DFT results

Q: What does DFT-r2SCAN give for MnNi3Al2 (space group P-3m1)?
A: The C44 is 50.9 GPa and the C14 is -59.6 GPa.

Q: What does DFT-r2SCAN give for CaIrGe2 (space group Cmcm)?
A: The C66 is 11.6 GPa.

Q: What does r2SCAN+rVV10 give for KZrTe2 (space group R3m)?
A: The C12 is 20.4 GPa.

Q: What does DFT-r2SCAN give for VWCr2 (space group P4/mmm)?
A: The C44 is 61.2 GPa.

Q: What does DFT-r2SCAN give for Ba2Cu3As4 (space group Ibam)?
A: The C66 is 24.5 GPa.

Q: What does r2SCAN+U give for AgFeO4 (space group P-1)?
A: The C45 is -5.7 GPa, the C46 is 12.3 GPa and the C56 is 6.5 GPa.

Task: estimate the DFT-r2SCAN result for La2TaMoN5 (space group P2_1).
Answer: C15 -21.9 GPa and C25 0.3 GPa

Task: estimate the DFT-r2SCAN result for V5Mo2Al2 (space group P-1).
Answer: C24 -3.5 GPa, C25 2.0 GPa, C34 7.3 GPa and C35 -10.5 GPa

Q: What does DFT-r2SCAN give for GeV4S8 (space group I-4m2)?
A: The C13 is 35.0 GPa and the C66 is 36.0 GPa.

Q: What does DFT-r2SCAN give for MgZn3Ga (space group P21/m)?
A: The C55 is 9.0 GPa and the C25 is -10.8 GPa.

Q: What does DFT-r2SCAN give for Y4RhBi (space group P2_1/m)?
A: The C66 is 9.4 GPa and the C25 is -1.5 GPa.

Task: estimate the DFT-r2SCAN result for Ti6FeRh (space group I4/mmm).
Answer: C12 102 GPa

Q: What does DFT-r2SCAN give for SrSnS2F (space group P4/nmm)?
A: The C12 is 37.8 GPa.

Q: What does DFT-r2SCAN give for BaIn4 (space group P-1)?
A: The C46 is -0.4 GPa and the C56 is -2.6 GPa.

Q: What does r2SCAN+rVV10 give for NbI3 (space group C2/c)?
A: The C44 is 9.1 GPa, the C55 is 9.1 GPa, the C66 is 9.4 GPa, the C15 is 0.4 GPa, the C25 is -0.1 GPa and the C35 is -0.2 GPa.

Task: estimate the DFT-r2SCAN result for YFe2Co2 (space group I4/mmm).
Answer: C44 29.1 GPa